Simulation summary

According to GFN1-xTB (tight binding), C6Si5Sn in P3m1, no. 156 (at 3 GPa) has an orientationally averaged effective hole mass (harmonic average) of 1.226 mₑ.
According to DFT-PBE, argutite (GeO2) (+1.6% uniaxial strain along [100], other dimensions held) has an orientationally averaged effective hole mass (harmonic average) of 1.436 mₑ, a total energy per atom referenced to zero strain of 1.851 meV atom⁻¹ and an axial stress under uniaxial loading (tensile positive) of 3.926 GPa.
At the RPBE level, ordered In0.5GaAl0.5O3 in Cm, no. 8 shows an orientationally averaged effective hole mass (harmonic average) of 3.087 mₑ.
At the r2SCAN+D3(BJ) level, ordered In0.5Ga0.5Se in R3m, no. 160 shows an orientationally averaged effective hole mass (harmonic average) of 0.254 mₑ.
At the BLYP level, layered CoLiO2 (-1.5% biaxial strain in the (11-20) plane, other dimensions held) (remark: doubtful) shows an orientationally averaged effective hole mass (harmonic average) of 3.810 mₑ.
At the PBE+D2 level, wurtzite AlN in P63mc (+2% uniaxial strain along [0001], other dimensions held) shows an orientationally averaged effective hole mass (harmonic average) of 0.732 mₑ, a total energy per atom referenced to zero strain of 4.904 meV atom⁻¹ and an axial stress under uniaxial loading (tensile positive) of 7.546 GPa.
According to GFN1-xTB (tight binding), GeSi7 in R3m (+2% biaxial strain in the (0001) plane) has an orientationally averaged effective hole mass (harmonic average) of 0.309 mₑ, a total energy per atom referenced to zero strain of 9.340 meV atom⁻¹ and an average in-plane stress (tensile positive) of 3.217 GPa.
According to rev-vdW-DF2, NiPSe3 in R3, no. 146 (-0.75% biaxial strain in the (0001) plane) (remark: doubtful: the gap is so narrow that the bands may be inverted) has an orientationally averaged effective hole mass (harmonic average) of 0.841 mₑ.